Au-doped Σ9 (221)[1-10] symmetric tilt grain boundary of fcc Cu, 1 solute atom per 0.77 nm² / r2SCAN (remark: not checked against measurements) / free-surface segregation energy from a substitutional site in bulk Cu (negative if bound) (solute at its most stable site on either fracture surface) -0.68 eV